Calculations on the point defect Pb<sub>Hf</sub> in monoclinic HfO<sub>2</sub> in No. 14 (charge 0, atom: Hf with 7 O at 2.04 to 2.25 Å, 3.5 Å from the defect) with DFT (r2SCAN) yield a QTAIM atomic charge of Hf in the ground state of 2.65 e and a shift in the QTAIM atomic charge of Hf from its value in the defect-free crystal of 0.00 e.
With r2SCAN on r2SCAN+rVV10 geometries, we obtain for a Hf atom (in C10H12HfLaO3; bonded to 3 O, and to 2 O of the surface) of the adsorbed product of the step Hf-O-H* + LaCp3 → Hf-O-La(C5H5)2* + CpH (earlier: HfCl4 binds at O-H and loses Cl as HCl, then H2O replaces the grafted group's Cl with OH, releasing HCl (three times)) on (101) face of alpha-cristobalite SiO<sub>2</sub> carrying 4.9 hydroxyls per square nanometre as single silanols (0.61 nm⁻² coverage) (remark: the product may have lower forms) a Q<sub>Bader</sub> of Hf (ground state) of 2.59 e.